First-principles data

| formula | space group | functional | result |
|---|---|---|---|
| NaGeSbO5 | C2/c | DFT (r2SCAN) | electron DOS effective mass 0.38 m0; effective density of states in the conduction band at room temperature 5.8e+18 cm^-3; E_CB2 − E_CB1 2.86 eV; hole eff. mass 3.2 m0; valence-band density-of-states effective mass 3.6 m0; effective density of states in the valence band at room temperature 1.7e+20 cm^-3 |
| C₁₈H₁₆CdN₁₄O₂ | P1̄ | r2SCAN+rVV10 | electron DOS effective mass 7.6 m0; effective density of states in the conduction band at room temperature 5.2e+20 cm^-3; E_CB2 − E_CB1 0.12 eV; hole eff. mass 4.4 m0; valence-band density-of-states effective mass 4.5 m0; effective density of states in the valence band at room temperature 2.4e+20 cm^-3 |
| Ra₂AsCl | R3̄m | r2SCAN+rVV10 | electron DOS effective mass 1.1 m0; effective density of states in the conduction band at room temperature 2.9e+19 cm^-3; E_CB2 − E_CB1 2.05 eV; hole eff. mass 4.6 m0; valence-band density-of-states effective mass 12 m0; effective density of states in the valence band at room temperature 1.1e+21 cm^-3 |
| Rb₂NbF₆ | P3̄m1 | DFT (r2SCAN) | electron DOS effective mass 27 m0; effective density of states in the conduction band at room temperature 3.5e+21 cm^-3; energy offset of the next same-spin conduction band 0.00 eV; valence-band density-of-states effective mass 25 m0; effective density of states in the valence band at room temperature 3.1e+21 cm^-3 |
| ordered CdTe₀.₇₅Se₀.₂₅ | P4̄3m | r2SCAN+rVV10 | electron DOS effective mass 0.094 m0; effective density of states in the conduction band at room temperature 7.2e+17 cm^-3; E_CB2 − E_CB1 1.78 eV; hole eff. mass 0.63 m0; valence-band density-of-states effective mass 1.8 m0; effective density of states in the valence band at room temperature 6e+19 cm^-3 |
| PbCdNiF₆ | P3̄1c | r2SCAN+U | electron DOS effective mass 0.65 m0; effective density of states in the conduction band at room temperature 1.3e+19 cm^-3; energy offset of the next same-spin conduction band 0.23 eV; hole eff. mass 4.1 m0; valence-band density-of-states effective mass 5.6 m0; effective density of states in the valence band at room temperature 3.4e+20 cm^-3 |
| KZn₂Cl₅ | P2₁/m | r2SCAN+rVV10 | electron DOS effective mass 0.46 m0; effective density of states in the conduction band at room temperature 7.7e+18 cm^-3; E_CB2 − E_CB1 1.23 eV; hole eff. mass 6.2 m0; valence-band density-of-states effective mass 9.2 m0; effective density of states in the valence band at room temperature 7e+20 cm^-3 |
| TbDyCu2O2Se2 | P4mm | DFT (r2SCAN) | electron DOS effective mass 0.27 m0; effective density of states in the conduction band at room temperature 3.6e+18 cm^-3; E_CB2 − E_CB1 0.55 eV; hole eff. mass 0.84 m0; valence-band density-of-states effective mass 2.4 m0; effective density of states in the valence band at room temperature 9.6e+19 cm^-3 |
| C4H4O2N2 | P21/c | r2SCAN+rVV10 | electron DOS effective mass 5.5 m0; effective density of states in the conduction band at room temperature 3.3e+20 cm^-3; E_CB2 − E_CB1 0.00 eV; hole eff. mass 3.6 m0; valence-band density-of-states effective mass 8.4 m0; effective density of states in the valence band at room temperature 6.1e+20 cm^-3 |
| BaSn2S3 | P21/m | r2SCAN+rVV10 | electron DOS effective mass 1.3 m0; effective density of states in the conduction band at room temperature 3.8e+19 cm^-3; E_CB2 − E_CB1 0.00 eV; hole eff. mass 0.72 m0; valence-band density-of-states effective mass 0.83 m0; effective density of states in the valence band at room temperature 1.9e+19 cm^-3 |
| Na₂ZnTi₃O₈ | R3m | DFT (r2SCAN) | electron DOS effective mass 4.0 m0; effective density of states in the conduction band at room temperature 2e+20 cm^-3; E_CB2 − E_CB1 0.00 eV; hole eff. mass 1.9 m0; valence-band density-of-states effective mass 6.1 m0; effective density of states in the valence band at room temperature 3.8e+20 cm^-3 |
| C₁₂H₂₁ClN₂O | P1̄ | r2SCAN+rVV10 | electron DOS effective mass 9.9 m0; effective density of states in the conduction band at room temperature 7.8e+20 cm^-3; E_CB2 − E_CB1 0.03 eV; hole eff. mass 30 m0; valence-band density-of-states effective mass 16 m0; effective density of states in the valence band at room temperature 1.5e+21 cm^-3 |
| CsErVBr6 | P312 | r2SCAN+U+rVV10 | electron DOS effective mass 5.6 m0; effective density of states in the conduction band at room temperature 3.3e+20 cm^-3; energy offset of the next same-spin conduction band 0.01 eV; energy of the opposite-spin conduction band minimum above the CBM 0.21 eV; hole eff. mass 30 m0; valence-band density-of-states effective mass 13 m0 |
| ordered Rb₂Te₀.₅S₀.₅ | P4/mmm | r2SCAN+rVV10 | electron DOS effective mass 0.34 m0; effective density of states in the conduction band at room temperature 5.1e+18 cm^-3; E_CB2 − E_CB1 0.86 eV; hole eff. mass 6.9 m0; valence-band density-of-states effective mass 13 m0; effective density of states in the valence band at room temperature 1.2e+21 cm^-3 |
| Rb3MnBr5 | I4/mcm | r2SCAN+U+rVV10 | electron DOS effective mass 0.66 m0; effective density of states in the conduction band at room temperature 1.3e+19 cm^-3; energy offset of the next same-spin conduction band 0.09 eV; hole eff. mass 7.0 m0; valence-band density-of-states effective mass 4.5 m0; effective density of states in the valence band at room temperature 2.4e+20 cm^-3 |
| CaSiP₂ | C2/c | DFT (r2SCAN) | electron DOS effective mass 0.48 m0; effective density of states in the conduction band at room temperature 8.3e+18 cm^-3; E_CB2 − E_CB1 0.33 eV; hole eff. mass 2.3 m0; valence-band density-of-states effective mass 4.7 m0; effective density of states in the valence band at room temperature 2.5e+20 cm^-3 |